DFT results

Within r2SCAN with HSE06 band edges, the Al vacancy in AlGa3N4 (space group #6) (optimal growth conditions for forming the defect) is found to have a formation energy at the VBM for charge state +1 of 6.92 eV, a formation energy at the VBM for charge state -2 of 10.80 eV and a formation energy at the VBM for charge state -3 of 13.42 eV.